Calculated properties

| formula | case | theory | remark | result |
|---|---|---|---|---|
| gas-phase protolysis MoH(CH3O)Cp2 + CH3OH → Mo(CH3O)2Cp2 + H2 | - | transition-state theory with Eckart tunneling on ωB97M-V//ωB97X-D3(BJ) | this method missed its lab check on rates | log10 k at 100 °C (high-pressure limit, k in cm³ molecule⁻¹ s⁻¹) -41.3; log10 k at 200 °C (high-pressure limit, k in cm³ molecule⁻¹ s⁻¹) -35.5; log10 k at 300 °C (high-pressure limit, k in cm³ molecule⁻¹ s⁻¹) -31.7; log10 k at 400 °C (high-pressure limit, k in cm³ molecule⁻¹ s⁻¹) -29.0 |
| amorphous In-Ga oxide (In:Ga = 2:1) | O atom (bonded to 1 In and 2 Ga; 2.71 Å from the defect) at interstitial H (charge -1; as H on metal; nearest metals Ga at 1.5 Å, In at 2.5 Å, Ga at 2.6 Å, Ga at 3.1 Å and In at 3.4 Å) | HSE06 on r2SCAN geometries | such values missed their lab check; a learned potential made the glass; usually not the lowest form at this charge; includes a lasting rearrangement of the glass | C_Q(¹⁷O) 6.17 MHz |
| dissociation of adsorbed CH<sub>3</sub>CH<sub>2</sub>OH to adsorbed CH<sub>2</sub>CH<sub>2</sub>OH and H on Mo(110) with 2.3 preadsorbed acetylacetonate ligands per nm² | 1.75 nm² cell, acac: acetylacetonate | rev-vdW-DF2 | the layer has a lower arrangement that the search missed | C-H bond length in the transition state (breaking bond) 1.53 Å; TS imaginary mode frequency with a frozen slab (absolute value) 1048 cm^-1; transition-state net Bader charge of the adsorbate -0.35 e; ΔZPE‡ (forward) -0.15 eV |
| substitutional Hf_Si near the interface of HfO<sub>2</sub> with an Si(001) substrate | 1.3 Å into the Si from interface 2, the lower (001) face of Si against HfO2, at a site bonded to 4 Si | TASK | one site in one model; includes a wider rearrangement of the stack; not converged with the cell's size; its depth differs with its charge | Fermi energy relative to the Si VBM at which charge states +2 and 0 are equally stable 0.32 eV |